compound, space group, case, functional, density of states within about 0.2 eV of the Fermi level [states/eV per atom]
tetragonal La2BiO2, "I4/mmm, No. 139", biaxially strained by -0.8% in the (001) plane, revTPSS, 0.153